First-principles data

1. IrPS (P2_13, no. 198), uniaxial strain ε = +1.2% along [001]: DFT (r2SCAN) (remark: without LO-TO splitting) highest optical phonon frequency at Γ 471 1/cm